DFT results

At the HSE06@PBE level, Zn2Mg2S3Se (space group P3m1) (biaxial ε∥ = +2.4%, (10-10) plane) shows a calculated minimum direct energy gap of 2.700 eV.